With PBEsol, we obtain for Zn on the In site (site 1 of 2) in triclinic In2Al4N3P3 (P1, no. 1) (site fraction 1/4) a N(E) within ~0.4 eV of EF of 0.139 states/eV per atom.

Calculations on Se substituting for Br in Zr2Br3Cl3 (P-62m) (1 in 9) with rVV10 yield a N(E) within ~0.4 eV of EF of 0.227 states/eV per atom.